Simulation summary

Formula	Symmetry	Case	Functional	Remark	Result	observed
ZrFe2Si2(001) surface	I4/mmm	terminated by a half layer of Zr, with Si beneath	r2SCAN meta-GGA	-	tensile surface stress averaged over directions 1.7 N/m	-
ZnS0.077O0.923	F-43m	random solid solution	r2SCAN meta-GGA	-	mixing energy 24.8 meV/atom; interaction parameter 0.698 eV per shared site; density 5.60 g/cm³; volume above Vegard's law -0.4 %	-
Ba2CoUO6	Fm-3m	(111) surface, ending in half a plane of Co over BaO3	r2SCAN+U	-	moment within spheres of topmost atoms (Co) 2.33 μB	-
SrO2	C2/c	-	r2SCAN meta-GGA	-	energy above hull 6 meV/atom; cohesive energy 4.58 eV/atom; density 4.42 g/cm³	SrO2 (tetragonal, I4/mmm): density 4.71 g/cm³ (X-ray density)
SrCa5O6	C2/m	La on the Ca site, Wyckoff site 4h, x = 0, y = 0.17, z = 0.5	r2SCAN with HSE06 band edges	-	transition level above valence band (+1/0) 5.16 eV; transition level below conduction band (+1/0) 0.03 eV	-
Sc2NiAl8(113) surface	P4/mmm	terminated by 2 Al, with ScAl beneath	r2SCAN meta-GGA	-	tensile surface stress averaged over directions 2.1 N/m	-
K2AlF5(101) surface	P4/mmm	terminated by 2 F, with KAl beneath, from the bulk band edges	r2SCAN meta-GGA	-	electron affinity 1.09 eV	-
NbPd3Zn2(103) surface	P4/mmm	NbPd3Zn2-terminated, with NbPd3Zn2 beneath	r2SCAN meta-GGA	-	outer atoms move out from slab middle (Nb) -0.34 Å	-
BaV2O6(20-1) surface	C2/m	O-terminated, with V beneath	r2SCAN meta-GGA	-	calculated gap at face 2.81 eV	-
K2LiAlP2	Ibam	C on P's site	HSE06 hybrid DFT	-	transition level above valence band (+1/0) 0.15 eV; transition level below conduction band (+1/0) 2.49 eV; transition level above valence band (0/-1) 1.04 eV; transition level below conduction band (0/-1) 1.61 eV	-
SrRh2B2	Fddd	(111) surface, ending in Sr over B	r2SCAN meta-GGA	-	tensile surface stress averaged over directions 1.8 N/m	-
YTi2Ga4	I4/mmm	Ga interstitial migration, path: the easiest	r2SCAN on a learned potential's paths	-	migration barrier 0.17 eV	-
CaAl2Si2-type BaCd2As2	-	vacant As site, at the allowed chemical potentials that minimize its formation energy	r2SCAN+rVV10 with HSE06 band edges	further charges may be stable	formation energy with Fermi level at valence band top (charge +2) 1.42 eV; formation energy with Fermi level at valence band top (charge +1) 0.93 eV; formation energy with Fermi level at valence band top (charge 0) 1.91 eV	-
La5Ru2	C2/c	(001) surface, ending in La over La and La and, on the other side, ending in La over La and Ru	r2SCAN meta-GGA	-	mean surface energy 0.88 J/m²; mean tensile surface stress averaged over directions 0.7 N/m	-
Sr2SnS4	Ama2	Sr-on-Sn antisite defect	r2SCAN+rVV10 with HSE06 band edges	-	zero phonon line (electron capture at charge +2) 2.22 eV; relaxation energy (electron capture at charge +2) 1.51 eV; mean phonon energy (electron capture at charge +2) 34 meV; lower bound on the Huang Rhys factor (electron capture at charge +2) 45.0; classical barrier to nonradiative capture (electron capture at charge +2) 0.08 eV; emission peak if radiative (electron capture at charge +2) 0.71 eV	-
PtSbS(100) surface	P2_13	SbS-terminated, with Pt beneath	r2SCAN meta-GGA	-	tensile surface stress averaged over directions 3.3 N/m	-
cubic Sr2Si(110) surface	Fm-3m	terminated by a half layer of Sr2Si, with Sr2Si beneath	r2SCAN meta-GGA	-	filled surface states above valence top 0.24 eV; tensile surface stress averaged over directions 0.6 N/m	-
Ga4SnS7	Pc	native S interstitial	r2SCAN with HSE06 band edges	further charges may be stable	zero phonon line (electron capture at charge +2) 2.12 eV; relaxation energy (electron capture at charge +2) 0.71 eV; mean phonon energy (electron capture at charge +2) 27 meV; lower bound on the Huang Rhys factor (electron capture at charge +2) 26.5; classical barrier to nonradiative capture (electron capture at charge +2) 0.69 eV; emission peak if radiative (electron capture at charge +2) 1.40 eV	-
MgHg3S4	P-43m	Hg-on-Mg antisite defect, at the allowed chemical potentials that minimize its formation energy	r2SCAN+rVV10 with HSE06 band edges	further charges may be stable	formation energy with Fermi level at valence band top (charge +3) -0.27 eV; formation energy with Fermi level at valence band top (charge +2) -0.32 eV; formation energy with Fermi level at valence band top (charge 0) -0.05 eV	-
anatase (TiO2)	-	Al–N defect pair (Al_Ti–N_O)	r2SCAN meta-GGA	Al_Ti–N_O(+6) may not be converged; the host may rearrange around N_O(+7); N_O(+7) may not be converged	binding energy (positive if they attract) (Al_Ti(-1) + N_O(+7) → Al_Ti–N_O(+6)) 1.83 eV	-
LiCuCO3	P2_1/c	Cl on the O site, 4e (0.14, -0.0, 0.32)	r2SCAN with HSE06 band edges	-	unpaired electrons (charge +1) 0.00; unpaired electrons (charge 0) 1; unpaired electrons (charge -1) 0.00	-
YMgAlSe4	Imma	Y-on-Mg antisite defect, at the allowed chemical potentials that minimize its formation energy	r2SCAN+rVV10 with HSE06 band edges	Its formation energy is below zero at every Fermi level, so either the crystal takes up this defect in bulk, or a competing phase that would limit it isn't listed	formation energy with Fermi level in mid gap -0.93 eV	-
Ge	P43212	(001) surface, ending in Ge over Ge	r2SCAN meta-GGA	-	filled surface states above valence top 0.31 eV; empty surface states below conduction bottom 0.11 eV; tensile surface stress averaged over directions 0.8 N/m	-
lonsdaleite Si	-	single vacancy, at the allowed chemical potentials that minimize its formation energy	r2SCAN with HSE06 band edges	In silicon so small a cell misses the pairing of the vacancy's bonds, so +1 comes out stable, which it isn't, and in r2SCAN the levels were 0.4 eV off	formation energy with Fermi level at valence band top (charge 0) 3.94 eV; formation energy with Fermi level at valence band top (charge -1) 4.42 eV; formation energy with Fermi level at valence band top (charge -2) 5.19 eV; formation energy with Fermi level at valence band top (charge -3) 6.80 eV	-
KLi3PbO4(120) surface	P-1	Li-terminated, with Li, Li and 3 O beneath	r2SCAN meta-GGA	-	outer atoms move out from slab middle (Li) -0.07 Å	-
Pb2NbO2(SeO3)2Cl	P2_1	Tl on the Pb site, 2a (0.18, 0, 0.2)	r2SCAN with HSE06 band edges	further charges may be stable	zero phonon line (electron capture at charge 0) 2.62 eV; relaxation energy (electron capture at charge 0) 1.03 eV; mean phonon energy (electron capture at charge 0) 42 meV; classical barrier to nonradiative capture (electron capture at charge 0) 0.62 eV; emission peak if radiative (electron capture at charge 0) 1.59 eV; emission width at 300 K (electron capture at charge 0) 0.60 eV	-
In0.7Sc1.3Si2O7	C2/m	random solid solution	r2SCAN meta-GGA	-	mixing energy 2.1 meV/atom; interaction parameter 0.051 eV per shared site; density 3.97 g/cm³; volume above Vegard's law 0.1 %	-
ZrMnIr	Imma	(001) surface, ending in Zr over 2 Ir and Zr and, on the other side, ending in 2 Mn over Zr	r2SCAN meta-GGA	-	mean surface energy 2.33 J/m²; mean tensile surface stress averaged over directions 2.0 N/m	-
calcite-type InBO3	-	native In interstitial, at the allowed chemical potentials that minimize its formation energy	r2SCAN with HSE06 band edges	further charges may be stable	formation energy with Fermi level in mid gap 3.36 eV	-
NiMnO2F2(010) surface	P2/c	terminated by 2 F, with Ni beneath, from the bulk band edges	r2SCAN+U	-	ionization energy 6.83 eV	-
Ca2Ru2O7(101) surface	Ima2	terminated by a half layer of O, with O and 2 O beneath, from the bulk band edges	HSE06 hybrid DFT	-	ionization energy 6.19 eV	-
6H-perovskite Ba3NiIr2O9	-	neutral vacant Ba site, 2b site (0, 0, 0.25), under Ba-rich conditions	r2SCAN+U	-	unrelaxed formation energy 7.94 eV; change of net moment 2 μB	-